Computed values

Experimentally, NiO (Fm-3m) has an ordered moment of 2 μB (for Ni, bulk). LDA+U predicts that cubic NiO (remark: not the ground state) has a largest atomic spin magnetic moment of 1.778 Bohr magnetons.